{"formula": "Sb16Se21S3", "sg": "P-1", "xc": "r2SCAN+rVV10 and r2SCAN", "mean energy of the longitudinal polar phonons [meV]": 18}
{"formula": "monoclinic Ba2P7Br", "sg": "P21/m", "xc": "r2SCAN+rVV10 and r2SCAN", "mean energy of the longitudinal polar phonons [meV]": 17}
{"formula": "monoclinic AgBO2", "sg": "C2/m", "xc": "r2SCAN", "mean energy of the longitudinal polar phonons [meV]": 49}
{"formula": "GaO", "sg": "Imm2", "xc": "r2SCAN", "mean energy of the longitudinal polar phonons [meV]": 66}
{"formula": "orthorhombic YAgSe2", "sg": "P212121", "xc": "r2SCAN", "mean energy of the longitudinal polar phonons [meV]": 26}
{"formula": "Ca2BiSbO6", "sg": "R3", "xc": "r2SCAN", "mean energy of the longitudinal polar phonons [meV]": 63}
{"formula": "monoclinic Ba2Cu3VS6", "sg": "C2/c", "xc": "r2SCAN", "mean energy of the longitudinal polar phonons [meV]": 17}
{"formula": "tetragonal Ba5Bi2O2", "sg": "P4/mmm", "xc": "r2SCAN+rVV10 and r2SCAN", "mean energy of the longitudinal polar phonons [meV]": 22}
{"formula": "demicheleite-(Br) (BiSBr)", "sg": "Pnma", "xc": "r2SCAN+rVV10 and r2SCAN", "mean energy of the longitudinal polar phonons [meV]": 18}
{"formula": "orthorhombic LaI3", "sg": "Cmcm", "xc": "r2SCAN+rVV10 and r2SCAN", "mean energy of the longitudinal polar phonons [meV]": 18}
{"formula": "tetragonal Ti3Ni4Bi2Sb2", "sg": "I-42m", "xc": "r2SCAN", "mean energy of the longitudinal polar phonons [meV]": 34}
{"formula": "monoclinic BaSnO2", "sg": "P21/c", "xc": "r2SCAN", "mean energy of the longitudinal polar phonons [meV]": 39}
{"formula": "monoclinic MgZn2Se3", "sg": "Cc", "xc": "r2SCAN", "mean energy of the longitudinal polar phonons [meV]": 33}
{"formula": "monoclinic Ga2AlAsSe3", "sg": "Cm", "xc": "r2SCAN+rVV10 and r2SCAN", "mean energy of the longitudinal polar phonons [meV]": 29}
{"formula": "rhombohedral BiSbTe3", "sg": "R3m", "xc": "r2SCAN+rVV10 and r2SCAN", "mean energy of the longitudinal polar phonons [meV]": 15}
{"formula": "CsLaP4O12", "sg": "P21", "xc": "r2SCAN", "mean energy of the longitudinal polar phonons [meV]": 41}
{"formula": "orthorhombic SrTeS3", "sg": "Pna21", "xc": "r2SCAN+rVV10 and r2SCAN", "mean energy of the longitudinal polar phonons [meV]": 28}
{"formula": "α-GeSe", "xc": "r2SCAN+rVV10 and r2SCAN", "mean energy of the longitudinal polar phonons [meV]": 26}
{"formula": "orthorhombic SrYAgSeS2", "sg": "Cmcm", "xc": "r2SCAN", "mean energy of the longitudinal polar phonons [meV]": 26}
{"formula": "monoclinic GaSi3C3N", "sg": "Pm", "xc": "r2SCAN", "mean energy of the longitudinal polar phonons [meV]": 109}
{"formula": "CuPt-ordered In0.5Ga0.5P", "xc": "r2SCAN", "mean energy of the longitudinal polar phonons [meV]": 44}
{"formula": "hexagonal Cs3B6H12S4Br", "sg": "P63mc", "xc": "r2SCAN", "mean energy of the longitudinal polar phonons [meV]": 15}
{"formula": "orthorhombic La4O4SeS2", "sg": "Amm2", "xc": "r2SCAN", "mean energy of the longitudinal polar phonons [meV]": 42}
{"formula": "rhombohedral ZrSe2", "sg": "R-3m", "xc": "r2SCAN+rVV10 and r2SCAN", "mean energy of the longitudinal polar phonons [meV]": 27}